Simulation summary

compound & symmetry & theory & remark & DOS near E_F (about ±0.2 eV) [states/eV per atom] \\
\hline
TiTaRu2 & Fm-3m, #225 & DFT (LDA) & doubtful & 0.812 \\